DFT-r2SCAN run on Rb2CdO2 (space group Pbcn), cadmium–rubidium anti-site defect pair, charge: 0 finished: E_f (close antisite pair) = 1.50 eV
DFT-r2SCAN run on LaY7O12 (space group C2/c), lanthanum–yttrium anti-site defect pair, charge: 0 finished: E_f (close antisite pair) = -0.04 eV
DFT-r2SCAN run on A15 Nb3Ir, iridium–niobium anti-site defect pair, charge: 0 finished: E_f (close antisite pair) = 1.66 eV
DFT-r2SCAN run on YIr4B4 (space group P42/n), B and Ir on each other's sites, charge: 0 finished: E_f (close antisite pair) = 4.16 eV
DFT-r2SCAN run on Al2Mo3O12 (space group Pbcn), Al and Mo on each other's sites, charge: 0 finished: E_f (close antisite pair) = 4.66 eV
DFT-r2SCAN run on NiRh2S4 (space group Fd-3m), Ni and Rh on each other's sites, charge: 0 finished: E_f (close antisite pair) = 0.62 eV
DFT-r2SCAN run on WMoO6 (space group Amm2), molybdenum–tungsten anti-site defect pair, charge: 0 finished: E_f (close antisite pair) = 0.06 eV
DFT-r2SCAN run on NdCrS3 (space group Pnma), Cr and Nd on each other's sites, charge: 0 finished: E_f (close antisite pair) = 4.01 eV
DFT-r2SCAN run on α-B2O3, boron–oxygen anti-site defect pair, charge: 0 (remark: ends as another defect, in which an exchanged atom lies far from the site that it was given) finished: E_f (close antisite pair) = 8.30 eV
DFT-r2SCAN run on hexagonal WSi2, silicon–tungsten anti-site defect pair, charge: 0 finished: E_f (close antisite pair) = 4.65 eV
DFT-r2SCAN run on LaNiC2 (space group Amm2), La and Ni on each other's sites, charge: 0 (remark: ends as another defect, in which an exchanged atom lies far from the site that it was given) finished: E_f (close antisite pair) = 6.54 eV
DFT-r2SCAN run on DyOs2Si2 (space group I4/mmm), Os and Si on each other's sites, charge: 0 finished: E_f (close antisite pair) = 2.72 eV
DFT-r2SCAN run on FeB (space group Cmcm), B and Fe on each other's sites, charge: 0 finished: E_f (close antisite pair) = 4.44 eV
DFT-r2SCAN run on α-MgSO4, oxygen–sulfur anti-site defect pair, charge: 0 (remark: ends as another defect, in which an exchanged atom lies far from the site that it was given) finished: E_f (close antisite pair) = 11.45 eV
DFT-r2SCAN run on BaSrTi2O6 (space group I4mm), Ba and Sr on each other's sites, charge: 0 finished: E_f (close antisite pair) = -0.14 eV
DFT-r2SCAN run on Mg5MnRh6 (space group Cmmm), magnesium–manganese anti-site defect pair, charge: 0 finished: E_f (close antisite pair) = 0.09 eV
DFT-r2SCAN run on CuPt-ordered GaAlAs2, aluminum–gallium anti-site defect pair, charge: 0 finished: E_f (close antisite pair) = 0.00 eV
r2SCAN+rVV10 run on Na2PaBr6 (space group P42/mnm), sodium–protactinium anti-site defect pair, charge: 0 finished: E_f (close antisite pair) = 2.95 eV
DFT-r2SCAN run on CaC2 (space group I4/mmm), carbon–calcium anti-site defect pair, charge: 0 (remark: ends as another defect, in which an exchanged atom lies far from the site that it was given) finished: E_f (close antisite pair) = 7.11 eV
DFT-r2SCAN run on SrPd3O4 (space group Pm-3n), palladium–strontium anti-site defect pair, charge: 0 finished: E_f (close antisite pair) = 4.55 eV
DFT-r2SCAN run on CuSe2 (space group Pa-3), Cu and Se on each other's sites, charge: 0 finished: E_f (close antisite pair) = 1.78 eV
DFT-r2SCAN run on YPS (space group Pnma), P and S on each other's sites, charge: 0 finished: E_f (close antisite pair) = 2.64 eV
r2SCAN+rVV10 run on Cd5TeS4 (space group I-4m2), cadmium–tellurium anti-site defect pair, charge: 0 (remark: ends as another defect, in which an exchanged atom lies far from the site that it was given) finished: E_f (close antisite pair) = 3.04 eV
DFT-r2SCAN run on Mg2PtSi (space group P63/mmc), magnesium–silicon anti-site defect pair, charge: 0 finished: E_f (close antisite pair) = 1.29 eV